Formula & Symmetry & System & Method & Remark & Result \\
\hline
ZrMn$_2$BC & Cmcm & - & r2SCAN & - & Weiss temperature θ$_W$ -125 K \\
platinum zinc telluride Pt$_5$ZnTe & P4/mmm & - & r2SCAN & - & electric field gradient V$_{zz}$ at Te 2.88 ×10²¹ V/m² \\
BaAu$_2$SiTe$_4$ & I222 & 197Au Mössbauer effect & r2SCAN+rVV10 & - & ΔE$_Q$(Au) -3.82 mm/s; electric field gradient V$_{zz}$ at Au -35.9 ×10²¹ V/m²; Au-site field-gradient asymmetry parameter 0.15 \\
palladium platinum telluride PdPt$_3$Te$_8$ & C2/m & - & r2SCAN+rVV10 & - & Pd-site field-gradient asymmetry parameter 0.16 \\
Na3CaEu2BiSb2 & Amm2 & - & r2SCAN+rVV10 shifted to the HSE06 gap & - & direct-transition absorption onset at α = 10 × 10⁴ cm⁻¹ 1.98 eV \\
Ba$_6$Bi$_2$NSe & P2$_1$/c & - & r2SCAN & - & magnetic Curie temperature 16 K; mean-field transition temperature T$_{MF}$ 18 K; Weiss temperature θ$_W$ 18 K; magnon bandwidth W 72 meV; spin wave stiffness D 346 meV Å²; micromagnetic exchange constant 0.32 pJ/m \\
Al$_{17}$O$_{21}$N$_3$ & P1 & carbon replacing oxygen (C$_{\mathrm{O}}$), position 1a, x/a = 0.15, y/b = 0.9, z/c = 0.17 & r2SCAN with HSE06 band edges & further charges may be stable & zero-phonon line (ZPL) for hole capture at q = -2 3.65 eV; Franck–Condon relaxation energy on hole trapping by the -2 charge state 1.25 eV; average phonon energy for hole capture in charge state -2 79 meV; Huang–Rhys factor S (lower bound, hole capture, q = -2) 15.7; classical NMP hole-capture barrier (initial charge state -2) 1.15 eV; vertical emission energy for radiative hole capture by the -2 state 2.40 eV \\
rubidium copper gold iodide Rb$_2$CuAuI$_6$ & C2/m & 197Au Mössbauer effect & r2SCAN+rVV10 & - & ΔE$_Q$(Au) 0.80 mm/s; electric field gradient V$_{zz}$ at Au 7.58 ×10²¹ V/m²; Au-site field-gradient asymmetry parameter 0.08 \\